- AlMgScY (F4̄3m), neutral V_Mg center, 32-atom cell: r²SCAN mean outward relaxation of the nearest neighbours around the defect -0.130 Å, maximum host-atom displacement Δr_max 0.217 Å
- Co3Ni2 (R-3m), (11-20) surface, 4.9 Å film: r²SCAN computed bandgap energy 0.00 eV
- Ge₅S₂Se₂Te (Cm): HSE computed largest spacing between adjacent energy levels near the Fermi level 0.411 eV, computed energy separation between the highest filled and lowest empty states 0.411 eV
- CuNiP₂Sr (I4̄m2), (100) facet, 12.0 Å film: DFT-LDA E_vac − EF 3.71 eV